DFT results

- Zn in place of one Ru atom 4.6 Å below the Ru(10-10) surface: rev-vdW-DF2 height of Zn above the clean surface's top atoms -4.61 Å, displacement of Zn from the lattice site 0.01 Å, distance from Zn to the nearest Ru 2.67 Å, Bader charge of Zn 0.28 e, largest displacement of a host atom 0.04 Å